Simulation summary

BEEF-vdW run on Mg2La3Au3Sn in Amm2 finished: density of states within about 0.2 eV of the Fermi energy = 0.638 states/eV per atom
vdW-DF3-opt1 run on Cs2PtH4 in P42/mnm finished: theoretical direct band gap = 3.234 eV
HISS run on trigonal ordered Cd₀.₅Zn₀.₅S₀.₇₅Te₀.₂₅ in #156 (remark: doubtful) finished: theoretical maximum bandgap in the neighbourhood of the Fermi energy = 0.816 eV
r²SCAN run on tetragonal In₇AsSb₆ in #119, neutral As-on-In antisite (As_In) (site 2 of 4), 28-site supercell, all Δμ = 0 relative to the elemental phases finished: ΔEf = 1.7 eV
HSE run on orthorhombic AuGaSe₂ in #33, (010)-oriented surface, 4.3 Å thin film finished: ionization potential = 6.5 eV
SevenNet-l3i5 (machine-learned potential) run on monoclinic Pd₄Cu₃Sn₂ in #12 (remark: without LO-TO splitting) finished: highest phonon wavenumber at q = 0 (without LO–TO splitting) = 183 cm^-1
SevenNet-l3i5 (machine-learned potential) run on monoclinic Hf₃Ni₂Si₄ in #12 finished: polycrystalline shear modulus in the Voigt-Reuss-Hill approximation = 62.47 GPa, E_Hill = 167.0 GPa, Poisson's ratio from the Hill-averaged bulk and shear moduli = 0.337, polycrystalline longitudinal sound velocity = 5.230 km s⁻¹, vt (polycrystal) = 2.594 km s⁻¹, Debye temperature from elastic constants = 349.9 K
vdW-DF-cx run on trigonal LiLuSTe in #156 finished: theoretical maximum bandgap in the neighbourhood of the Fermi energy = 1.649 eV, theoretical E_LUMO − E_HOMO = 1.649 eV
SOGGA run on Nb3S in C2, Ta substituting for Nb (4-fold site), 1 in 24 (remark: doubtful: it includes the strain energy of another functional's geometry) finished: ΔE_sub = 0.3 eV
HSE03 run on rhombohedral SbAt₃ in #148, atomically thin sheet, number of layers: 1 finished: electron affinity = 4.0 eV
r2SCAN+D3(BJ) run on triclinic Li₂IrI₃Br₃ in #1 (remark: doubtful: the cells may be in different spin or electronic states, so their differences needn't come from the stated change) finished: density of states within about 0.4 eV of the Fermi energy = 0.594 states/eV per atom, alloy formation enthalpy from the P3̄1m parent compounds Li₂IrBr₆ and Li₂IrI₆ = -0.339 meV per atom
PBEsol+DMFT run on V2Cr2GaSe8 in Imm2, (110) surface, 10.1 Å film finished: largest long-lived d-shell local moment in the paramagnetic state = 3.202 μ_B, largest instantaneous d-shell magnetic moment = 3.450 μ_B
HSE run on monoclinic K₂Sn₃Te₅ in #12 finished: minimum nearest-neighbour distance = 2.830 Å
GGA-PBEsol run on monoclinic ordered In₀.₇₅Al₀.₂₅Sb in #12, (100)-oriented surface, 14.0 Å thin film (remark: doubtful: the cells may differ in a second way, such as a distortion that only some of them made, so their differences needn't come from the stated change) finished: workfunction = 4.0 eV
GGA-PBEsol run on tetragonal CdZn₂SeTe₂ in #119, neutral Zn-on-Cd antisite (Zn_Cd), 30-site supercell, all Δμ = 0 relative to the elemental phases finished: ΔEf = -0.1 eV
GGA-PBEsol run on IrRhGa8Al2 in I422 finished: bulk modulus B0 = 107 GPa
MACE-MPA-0 (machine-learned potential) run on rhombohedral Zr₂Ta₃Fe in #166 finished: mean atomic volume = 19 Å³/atom
PET-OMat-S (machine-learned potential) run on orthorhombic Pt₅NiCu₆ in #71, neutral vacant Pt site (Va_Pt) (site 3 of 3), 36-site supercell, all Δμ = 0 relative to the elemental phases finished: ΔEf = 1.4 eV
r²SCAN run on hexagonal Sr₅Mg in #189, (101̄0)-oriented surface, 12.1 Å thin film finished: workfunction = 2.6 eV
PET-OMat-S (machine-learned potential) run on monoclinic Pt₆Ni₅Si in #12, substitutional Ag impurity at the Ni site (Ag_Ni) (site 3 of 3), 1 in every 15 substituted finished: ΔE_sub = 1.0 eV
DFT-LDA run on cubic Ti₂RuRh in #225, neutral vacant Ru site (Va_Ru), 32-atom host supercell finished: density of states within about 0.4 eV of the Fermi energy = 0.967 states/eV per atom
HSE run on CsF2 in I4/mmm, (001) surface, 14.2 Å film finished: theoretical direct band gap = 0.845 eV
HSE run on triclinic InGa₅P₃Sb₃ in #1, neutral Sb-on-Ga antisite (Sb_Ga) (site 2 of 5), 24-site supercell, all Δμ = 0 relative to the elemental phases (remark: doubtful: it includes the strain energy of another functional's geometry) finished: ΔEf = 2.3 eV
r²SCAN run on MnP-type zirconium monotelluride in #62, (110)-oriented surface, 10.0 Å thin film finished: average nearest-neighbor distance = 2.849 Å, extent of the slab's atomic coordinates along the surface normal = 10.22 Å, minimum nearest-neighbour distance = 2.770 Å
HSE run on Ca3Mg2Ga4 in C2/m, (110) surface, 12.4 Å film (remark: doubtful: it includes the strain energy of another functional's geometry) finished: γ_surf = 0.9 J/m²
HSE12s run on cubic PtBiSe in #198 finished: density of states within about 0.4 eV of the Fermi energy = 0.361 states/eV per atom
r²SCAN run on wolframite-type magnesium molybdate in #13, substitutional Na impurity at the Mo site (Na_Mo), 1 in every 4 substituted finished: total magnetic moment per cell = 5 μ_B, maximum spin magnetic moment on a single atom = 0.840 μ_B
GGA-PBEsol run on YRu2BP in Cmcm finished: heat of formation = -0.8 eV per atom
LAK run on cubic cesium cadmium trichloride in #221 finished: electron effective mass = 0.29 m_e
r²SCAN run on tetragonal Ta₄AlGe in #97, neutral vacant Ta site (Va_Ta), 24-site supercell, all Δμ = 0 relative to the elemental phases finished: ΔEf = 2.8 eV
HSE12s run on tetragonal Y₅RuAg₄ in #123, (101)-oriented surface, 10.3 Å thin film finished: density of states within about 0.2 eV of the Fermi energy = 0.591 states/eV per atom
r²SCAN run on orthorhombic SrMg₄Ga₂ in #65, (100)-oriented surface, 4.5 Å thin film finished: γ_surf = 0.8 J/m²